DFT results

r²SCAN+rVV10 run on silanol-terminated SiO₂ (α-cristobalite, (101) face) with 4.9 single ≡Si–OH sites per nm², O atom (in C6H17N2OZr; bonded to H and Zr; accepting an H bond from O) of the adsorbed product of the step O-Zr(NEtMe)3* + H2O → O-Zr(NEtMe)2(OH)* + HNEtMe (earlier: Zr(NEtMe)4 binds at O-H and loses NEtMe as HNEtMe), adsorption density 0.61 nm⁻² (remark: the product may have lower forms) finished: bond length d(O-H) = 0.96 Å, bond length d(O-Zr) = 2.03 Å, H···A contact length of the accepted hydrogen bond (D = O) = 1.65 Å, height above the topmost non-hydrogen atom of the adsorbate-free surface = 1.4 Å
r²SCAN+rVV10 run on ZrO₂(1̄11) (monoclinic, clean surface), O atom (in HO2; bonded to H and O, and to Zr of the surface) of reacted H2O2 (split into HO2 (on Zr) and H (on O)), adsorption density 0.75 nm⁻² (remark: other products may be lower) finished: bond length d(O-H) = 0.98 Å, oxygen–oxygen bond length = 1.48 Å, bond length between adsorbate O and surface Zr = 2.38 Å, height above the topmost non-hydrogen atom of the adsorbate-free surface = 1.0 Å
r²SCAN+rVV10 run on a-Al₂O₃ (7.2 OH/nm²), surface O atom (bonded to H and Al, and to B of the adsorbate; 0.1 Å below the adsorbate-free surface's top heavy atom) beside intact adsorbed BCl3, adsorption density 0.90 nm⁻² (remark: one small patch, and a learned potential made the glass; the surface is metastable, as it has a lower form; a bond of the surface opens) finished: bond length d(O-H) = 0.97 Å, bond length d(O-Al) = 1.86 Å, length of the O-B bond to the adsorbed species = 1.49 Å